First-principles data

With PBEsol ΔSCF on r2SCAN geometries, we obtain for Ba on Hf's site next to Si on Hf's site in monoclinic HfO2 in P21/c (charge -2, atom: Ba with 9 O at 2.38 to 3.36 Å, part of the defect) (remark: such values missed their lab check, which had only other elements) a Ba 3d core-level binding energy shift relative to substitutional Ba on the Hf site in charge state -2 of 0.51 eV.